At the GGA-PBE level, CsCl-type RuSi (space group Pm-3m) (+0.75% uniaxial strain along [110]) shows a strain energy of 0.403 meV per atom and a longitudinal stress in uniaxial tension (+) or compression (−) of 1.520 GPa.
According to GFN1-xTB (tight binding), zinc-blende AlP (space group F-43m) (+0.5% biaxial strain in the (001) plane) has a strain energy of 0.350 meV per atom and an average in-plane stress (tensile positive) of 0.494 GPa.
At the PET-MAD-S 1.6 (machine-learned potential) level, zinc-blende BeSe (space group F-43m) (-2.25% biaxial strain in the (001) plane) shows a strain energy of 7.853 meV per atom and an average in-plane stress (tensile positive) of -3.387 GPa.
According to PET-OMat-S+D3(BJ) (machine-learned potential), zinc-blende ZnO (+2.4% biaxial strain in the (001) plane) has a strain energy of 4.337 meV per atom and an average in-plane stress (tensile positive) of 2.353 GPa.
According to CHGNet 0.3.0 (machine-learned potential), MgZnO2 (space group P-4m2) (+2% biaxial strain in the (100) plane, other dimensions held) has a strain energy of 7.392 meV per atom and an average in-plane stress (tensile positive) of 4.637 GPa.
At the spline MEAM (force field) level, alpha-W (-2% biaxial strain in the (001) plane) shows a strain energy of 24.27 meV per atom and an average in-plane stress (tensile positive) of -12.30 GPa.
At the rigid-ion Morse (force field) level, rock-salt MgO (+4.5% shear strain between [110] and [001]) shows a strain energy of 6.333 meV per atom and a τ of 4.735 GPa.
According to r²SCAN, AlBPSb (space group P3m1) (+2.4% uniaxial strain along [0001]) has a strain energy of 7.546 meV per atom and a longitudinal stress in uniaxial tension (+) or compression (−) of 5.090 GPa.
According to LAK, diamond-cubic Ge (+1.5% biaxial strain in the (001) plane) has a strain energy of 4.291 meV per atom and an average in-plane stress (tensile positive) of 1.817 GPa.
At the PET-OMAD-S (machine-learned potential) level, NaZnSb (space group P4/nmm) (+2% biaxial strain in the (001) plane, other dimensions held) shows a strain energy of 4.804 meV per atom and an average in-plane stress (tensile positive) of 1.537 GPa.
At the AM05 level, rutile SnO2 (space group P42/mnm) (+0.5% uniaxial strain along [001]) shows a strain energy of 0.263 meV per atom and a longitudinal stress in uniaxial tension (+) or compression (−) of 1.322 GPa.
According to rigid-ion Morse (force field), rock-salt SrO (space group Fm-3m) (-1% biaxial strain in the (111) plane) has a strain energy of 1.237 meV per atom and an average in-plane stress (tensile positive) of -1.177 GPa.
According to GGA-PBEsol, MgHgS2 (space group P-4m2) (+2% biaxial strain in the (001) plane) has a strain energy of 2.595 meV per atom and an average in-plane stress (tensile positive) of 0.883 GPa.
According to GGA-PBEsol, cristobalite-type BPO4 (space group I-4) (-1.5% biaxial strain in the (100) plane) has a strain energy of 3.204 meV per atom and an average in-plane stress (tensile positive) of -3.079 GPa.
At the r2SCAN+rVV10 level, SiC (space group P-6m2) (-1.5% biaxial strain in the (0001) plane) shows a strain energy of 15.07 meV per atom and an average in-plane stress (tensile positive) of -11.69 GPa.
According to PET-OMAD-S (machine-learned potential), rock-salt CaTe (-3% biaxial strain in the (111) plane) has a strain energy of 12.71 meV per atom and an average in-plane stress (tensile positive) of -2.224 GPa.
According to RPBE, GeSi3 (space group Fmm2) (-1% uniaxial strain along [100]) has a strain energy of 1.115 meV per atom and a longitudinal stress in uniaxial tension (+) or compression (−) of -1.527 GPa.
At the PET-MAD-S 1.6 (machine-learned potential) level, fluorite-type LaH2 (+0.5% biaxial strain in the (001) plane) shows a strain energy of 0.180 meV per atom and an average in-plane stress (tensile positive) of 0.422 GPa.
At the GGA-PBEsol level, rock-salt BaSe (-3% uniaxial strain along [111]) shows a strain energy of 4.097 meV per atom and a longitudinal stress in uniaxial tension (+) or compression (−) of -1.150 GPa.
According to MS2, SiGe (space group P-6m2) (+2.4% biaxial strain in the (0001) plane) has a strain energy of 16.20 meV per atom and an average in-plane stress (tensile positive) of 4.850 GPa.
At the PET-MAD-S 1.6 (machine-learned potential) level, ferroselite (FeSe2) (+2.4% biaxial strain in the (100) plane, other dimensions held) shows a strain energy of 16.63 meV per atom and an average in-plane stress (tensile positive) of 6.249 GPa.
According to r²SCAN, rock-salt CdO (+1.5% biaxial strain in the (111) plane) has a strain energy of 3.828 meV per atom and an average in-plane stress (tensile positive) of 3.100 GPa.
According to PET-OMat-S (machine-learned potential), tetragonal CaC2 (+3% uniaxial strain along [110]) has a strain energy of 3.558 meV per atom and a longitudinal stress in uniaxial tension (+) or compression (−) of 2.286 GPa.
At the MACE-MPA-0 (machine-learned potential) level, rock-salt BaTe (-2% biaxial strain in the (001) plane) shows a strain energy of 9.485 meV per atom and an average in-plane stress (tensile positive) of -1.798 GPa.